Calculated properties

Ba2Pt2Si [Immm] by r²SCAN => theoretical density 9.01 g cm⁻³, E_compound − E_competing phases 191 meV per atom, E_coh per atom 4.83 eV atom⁻¹, electronic density of states at the Fermi level N(E_F) 0.59 per eV per atom
tetragonal silicon diselenide [No. 122] by r²SCAN => net spin moment 0.0 μB per atom
tetragonal LiBa2AgPo4 [No. 115] by r²SCAN => plasma energy (minimum over polarisation directions) 0.22 eV, integrated solar absorptance A_sol of an optically flat surface 56 %, plasmonic quality factor −ε_1/ε_2 at 633 nm 0.00, reflectance (633 nm) 15 %, daylight transmittance at a film thickness of 10 nm 73 %
Ag3NbTe4 [P-43m] by r²SCAN+rVV10 => average volume per atom 32 Å³/atom